Simulation summary

crystal  case  functional  remark  result
surface reaction CH<sub>3</sub>OH* + O* ⟶ CH<sub>3</sub>O* + OH* on the Mo(321) slab  -  r2SCAN+rVV10//rev-vdW-DF2  not checked against measurements  reaction energy (each species adsorbed separately) -1.02 eV
clean Ru(0001)  reaction [C4H7O]* + Hf(NMe2)4 → NMe2* + [C4H7O]Hf(NMe2)3* (Hf(NMe2)4 = tetrakis(dimethylamido)hafnium) at a full inhibitor layer of butanal (bound by butanal → C4H7O* + ½ H2; 3.8 per nm²), surface cell area 1.57 nm²  rev-vdW-DF2//r2SCAN+rVV10  not checked against measurements  reaction energy (from the separated reactants to the adsorbed products) 0.10 eV